{"compound": "LiIrS₂", "space_group": "P3m1", "method": "r2SCAN+rVV10", "QTAIM atomic charge q(S) [e]": -0.73}